DFT results

Sb3AsS6 (Pmc21), holes / r2SCAN + spin-orbit coupling (remark: The undoped crystal's own electrons and holes change the coefficient by 10 μV/K or more up to 10¹⁸ per cm³ at 900 K, and the second set's often at heavier doping and lower temperature too. Those values hang on the gap, and on giving electrons and holes the same relaxation time. r2SCAN usually makes a gap too narrow. HSE06 gives these bands a gap of 1.42 eV) / highest power factor over relaxation time (300 K) 10 ×10¹⁰ W/(m K² s) / highest power factor over relaxation time (600 K) 16 ×10¹⁰ W/(m K² s) / highest power factor over relaxation time (900 K) 26 ×10¹⁰ W/(m K² s)
AgZn2F5 (Cmcm), electrons / HSE06 + spin-orbit coupling / highest power factor over relaxation time (300 K) 2.9 ×10¹⁰ W/(m K² s) / highest power factor over relaxation time (600 K) 8.1 ×10¹⁰ W/(m K² s) / highest power factor over relaxation time (900 K) 15 ×10¹⁰ W/(m K² s)